Simulation summary

compound  functional  remark  work of separation [J/m²]  work of adhesion (at most twice the metal's surface energy) [J/m²]  contact angle [degrees]  experimental value
Cu(111) in contact with NaCl(110)  r²SCAN+rVV10  this method failed a lab check: a work of adhesion's change between two substrates  0.53  0.53  136  -
Al(111) on Al2O3(0001) (corundum structure)  r²SCAN+rVV10  this method failed a lab check: a work of adhesion's change between two substrates  0.91  0.91  97  Al on Al2O3 (α): work of adhesion = 0.89 J/m² ((0001) face, liquid metal, in vacuum, sessile drop contact angle)